Task: estimate the v2-sregTM result for Hg2Zn2Cd2S3Se3 (Cm).
Answer: mean electron effective mass 0.08 m_e

Q: What does r²SCAN+D3(BJ) give for Sn2SiGeS4Se4 (P-1)?
A: The mean electron effective mass is 0.50 m_e.

Q: What does LAK give for Sn3S4Se2 (R3)?
A: The mean electron effective mass is 0.44 m_e.

Q: What does r²SCAN+SOC give for the scandium bismuth sulfide ScBiS3 (P21/m)?
A: The mean electron effective mass is 0.79 m_e.

Q: What does rev-vdW-DF2 give for Rb2PdBr4Cl2 (I4/mmm)?
A: The mean electron effective mass is 0.59 m_e.

Task: estimate the DFT (PBEsol) result for K3NbO2S2 (Fmm2).
Answer: mean electron effective mass 1.16 m_e

Task: estimate the r²SCAN+rVV10 result for a sheet of InPbClI2 (Cmcm) (1 layer).
Answer: mean electron effective mass 0.50 m_e

Q: What does r2SCAN meta-GGA give for Ag2SiSe3 (Cmc21)?
A: The mean electron effective mass is 0.15 m_e.

Q: What does HSE06 hybrid DFT give for the lithium tantalum bismuth oxide Li6TaBiO8 (Fmm2)?
A: The mean electron effective mass is 1.05 m_e.

Q: What does EV93 give for a 2D sheet of TlBeSbCl6 (P3) (layer count 2)?
A: The mean electron effective mass is 3.09 m_e.

Q: What does DFT (PBEsol) give for NaLiCuAs (Ama2) (remark: doubtful: the gap is so narrow that the bands may be inverted)?
A: The mean electron effective mass is 0.34 m_e.

Task: estimate the MGGAC result for Zn3CdS2Te2 (P3m1).
Answer: mean electron effective mass 0.21 m_e

Task: estimate the r2SCAN meta-GGA result for a 2D sheet of gallium selenide Ga2Se3 (C2/m) (1 monolayer).
Answer: mean electron effective mass 0.21 m_e

Q: What does HSE06+D3 give for InRhBr6 (C2)?
A: The mean electron effective mass is 1.85 m_e.

Q: What does DFT (PBEsol) give for Y3LaO6 (R-3)?
A: The mean electron effective mass is 0.47 m_e.

Q: What does DFT (PBEsol) give for BaCaCdAs2 (Cmc21)?
A: The mean electron effective mass is 0.32 m_e.

Task: estimate the HLE16 result for the potassium lithium palladium chloride KLiPdCl6 (P312) (remark: doubtful).
Answer: mean electron effective mass 8.76 m_e

Task: estimate the DFT (PBEsol) result for Ag5NaAs2S8 (Pm).
Answer: mean electron effective mass 0.12 m_e

Q: What does AM05 give for Tl2HgBr4 (C2/m) (remark: doubtful: it relaxed to a cell whose proportions differ from the given one's by over 8%)?
A: The mean electron effective mass is 0.63 m_e.

Task: estimate the DFT (PBEsol) result for LaCrCl6 (Fm-3m) (remark: doubtful).
Answer: mean electron effective mass 0.70 m_e

Task: estimate the r²SCAN+D3(BJ) result for a sheet of GaSe2 (P-1) (1 layer).
Answer: mean electron effective mass 0.32 m_e

Task: estimate the r²SCAN+rVV10 result for the cesium copper gold bromide Cs2CuAuBr6 (I4/mmm).
Answer: mean electron effective mass 0.55 m_e

Q: What does mBEEF give for SnSSe (C2/c) (remark: doubtful)?
A: The mean electron effective mass is 0.46 m_e.

Task: estimate the DFT (PBEsol) result for In6AsP5 (P31m).
Answer: mean electron effective mass 0.04 m_e